Simulation summary

Calculations on S16Si4SnTi3 (I-4m2, No. 119) with PBE+D3(BJ) (remark: doubtful: the cell and its end members may not have kept one structure) yield a SnSiS4–TiSiS4 mixing energy (P-4m2 endmembers as reference) of 2.186 meV/atom.